InGeGaTe3 (P3m1), (11-20) surface plane, 8.4 Å film
functional: r2SCAN
DOS near EF (about ±0.2 eV): 0.210 states/eV per atom

Ag2MnGeS4 (I-4)
functional: r2SCAN+rVV10
maximum local spin moment: 4.279 μB

ZrP2O7 (Pnnm), (001) surface plane, 8.2 Å film
functional: r2SCAN+rVV10
electron affinity: 5.23 eV

Ga2O3 (P63/mmc), neutral O vacancy (4-fold site), 40-atom cell
functional: HSE06
avg. 1NN radial relaxation around the defect (+ outward, − inward): -0.142 Å
largest displacement of a host atom: 0.838 Å

LiH3Se2O6 (P1), neutral H vacancy (site 2 of 3), 72-atom cell, from the pure elements
functional: r2SCAN
formation energy: 2.60 eV

Fe7Co (Fmmm), (110) surface plane, 7.9 Å film
functional: PBEsol
remark: doubtful
magnetic moment per atom: 0.85 Bohr magnetons per atom

Ti8AlGa5 (C2/m)
functional: vdW-DF2
remark: doubtful: it includes the strain energy of another functional's geometry
formation energy per atom: -0.23 eV per atom

Ag3SbTe4 (C2/m), Po substituting for Te (next to 4 Ag and 2 Sb), 1 in 12
functional: SCAN+rVV10
DOS near EF (about ±0.4 eV): 0.418 states/eV per atom

Ca5MnP4 (Cm)
functional: PBEsol
remark: not the ground state
lowest zone-center optical phonon frequency (negative if imaginary): 101.0 cm^-1

TaIrGe (Pnma)
functional: r2SCAN
crystallographic density Dx: 15.94 g/cm^3
average nearest-neighbor distance: 2.520 Å
unit cell dimension a: 6.452 Å
unit-cell edge length b: 3.884 Å
lattice parameter c: 7.415 Å
Ir–neighbour distance averaged over the 4 closest atoms: 2.473 Å

Hf2TaS3Te3 (Cm)
functional: LDA
remark: doubtful: it includes the strain energy of another functional's geometry
formation energy per atom: -1.06 eV per atom

CsAc2F7 (Cmmm), (100) surface plane, 15.5 Å film
functional: r2SCAN
ionization potential (IP): 7.84 eV